DFT results

formula  symmetry  theory  formation enthalpy [eV per atom]
Cm4CN  P4122  r²SCAN+rVV10  -0.64
NiSiO4  C2/m  r²SCAN+U  -1.96